First-principles data

formula; system; theory; remark; result
dimerized Ge(100)-(2×1) with one terminal Ge-H bond per dimer atom; "etch step (*Ge)2GeBr2 + HBr(g) → (*Ge)GeBr3 + *GeH (HBr breaking the Ge-Ge back bond; once the site has reacted with 1 HBr), simulation cell of 1.28 nm²"; r²SCAN+rVV10; -; "zero-point energy correction to the adsorption energy prior to reaction 0.02 eV; change in zero-point energy from the separated reactants to the product 0.05 eV"
amorphous Si3N4 with 4.3 NH2 and 4.3 NH per nm²; etch step (*N)2(*NH)SiF + HCl(g) → (*N)2SiClF···*NH2 (HCl adding across the Si-N back bond (to *NH)), at the Si that starts bonded to F at 1.61, N at 1.70, N at 1.78 and N at 1.82 Å, 1.16 nm² cell; r²SCAN+rVV10; "a proton is already shared or passed in the adsorbed state; one patch of a glass that a learned potential made; one site of one small amorphous model; the surface is metastable, as it has a lower form"; zero-point energy correction to the adsorption energy prior to reaction 0.16 eV
pristine InAs(110) surface; "etch step *InCl + Cl2(g) → *InCl-Cl + Cl (on 1 As), where Cl is shared with In (Cl2 splitting its Cl-Cl bond; once the site has reacted with 1 Cl2), surface area of 1.57 nm² per cell"; r²SCAN+rVV10; -; "ZPE correction to the adsorption energy before reaction 0.01 eV; zero-point vibrational energy correction to the reaction energy, separated reactants to product 0.02 eV"
fluorinated α-Al2O3 (0001) surface with an F coverage of 10.2 nm⁻²; ligand transfer F* + NbCl5 → Cl* + NbFCl4, which hands Cl to a top Al atom (originally bonded to 2 O and 2 F), surface area of 1.37 nm² per cell; r²SCAN+rVV10; the starting site has a lower form; "ZPE correction to the adsorption energy before reaction 0.03 eV; ZPVE correction to ΔE_rxn (separated products relative to separated reactants) -0.01 eV"
amorphous Si2N2O with 1.7 NH2, 3.4 OH and 3.4 NH per nm²; etch step (*N)(*O)2Si(NH2) + HF(g) → (*O)2SiF(NH2) + *NH (HF breaking the Si-N back bond, with a neighbouring group of the surface as the proton's relay), at the Si that starts bonded to O at 1.63, O at 1.64, N at 1.71 and N at 1.72 Å, whose 1.72 Å bond breaks, 1.18 nm² cell; r²SCAN+rVV10; "one patch of a glass that a learned potential made; one site of one small amorphous model; the surface is metastable, as it has a lower form"; zero-point energy correction to the adsorption energy prior to reaction 0.09 eV
(01-12) surface of α-AlF3 at its hexacoordinate site; ligand transfer F* + B(CH3)3 → CH3* + BF(CH3)2, which hands CH3 to a top Al atom (originally bonded to 6 F), surface area of 1.92 nm² per cell; r²SCAN+rVV10; -; "ZPE correction to the adsorption energy before reaction 0.08 eV; ZPVE correction to ΔE_rxn (separated products relative to separated reactants) -0.01 eV"
Si(100)-(2×1), with one H on each dimer atom; reaction Si-H* + Pt(acac)2 → Si-Pt(acac)* + Hacac (ligand exchange on a hydrogen-ended surface), 1.18 nm² cell; r²SCAN+rVV10; -; "ZPE correction to the pre-reaction adsorption energy 0.00 eV; ZPE contribution to ΔE_rxn (separated products relative to separated reactants) 0.04 eV"
NiCl2(10-14); ligand transfer Cl* + Ga(CH3)3 → CH3* + GaCl(CH3)2, which hands CH3 to a top Ni atom (originally bonded to 5 Cl), surface area of 1.44 nm² per cell; r²SCAN+rVV10; -; ZPE correction to the adsorption energy before reaction 0.01 eV
bare bixbyite In2O3(111); "etch step *InF + HF(g) → *InF-F + H (on 1 O) (HF splitting its H-F bond; once the site has reacted with 1 HF), 1.78 nm² cell"; r²SCAN+rVV10; -; "zero-point energy correction to the adsorption energy prior to reaction 0.05 eV; change in zero-point energy from the separated reactants to the product 0.11 eV"
clean InN(11-20); "reaction GaCl3(g) → GaCl2* + Cl* (dissociative adsorption; GaCl2 goes to the In atom and Cl to the N atom) at two bonded surface atoms (bare In and bare N), 1.40 nm² cell"; r²SCAN+rVV10; -; ZPE correction to the adsorption energy of the unreacted adsorbed state 0.04 eV
α-cristobalite SiO2(101) surface with 4.9 single silanol groups/nm²; "reaction O-AlEt2* + N2H4 → O-AlEt(NHNH2)* + C2H6 (co-reactant's ligand exchange; following O-H* + AlEt3 → O-AlEt2* + C2H6; the grafted Al is bonded to one O and one OH of the surface), in-plane supercell area of 1.63 nm²"; r²SCAN+rVV10; includes a rearrangement of the surface; ZPE correction to the pre-reaction adsorption energy 0.06 eV
bare GaAs(110); "etch step *GaCl2 + HCl(g) → *GaCl2-Cl + H (on 1 As), where Cl is shared with Ga (HCl splitting its H-Cl bond; once the site has reacted with 2 HCl), 1.35 nm² cell"; r²SCAN+rVV10; -; "zero-point energy correction to the adsorption energy prior to reaction 0.04 eV; change in zero-point energy from the separated reactants to the product 0.04 eV"
Si0.5Ge0.5(100)-(2×1) with its dimer atoms each bearing one Cl; etch step Cl(g) → Cl (on its neighbour Si), with none of the surface's bonds parted (the first reaction of Cl• near the Si-Si back bond of (*GeCl)(*Si)2SiCl), near the site: one Si atom starts bonded to Si at 2.35, Ge at 2.38, Ge at 2.40, Ge at 2.40 Å, 1.22 nm² cell; r²SCAN+rVV10; "one random arrangement of the alloy; without the halogen atom's spin-orbit coupling"; ZPE correction to the adsorption energy before reaction 0.01 eV